DFT results

1. melt-quenched amorphous Zn–Mg–O (38 at.% Zn, 12 at.% Mg and 50 at.% O): r2SCAN with HSE06's shift (remark: a learned potential made the glass) index of refraction at 633 nm 1.967
2. melt-quenched amorphous Hf–Y–O (20.1 at.% Hf, 15.8 at.% Y and 64 at.% O): r2SCAN with HSE06's shift (remark: a learned potential made the glass) calculated Tauc-plot optical bandgap 5.50 eV, index of refraction at 633 nm 2.044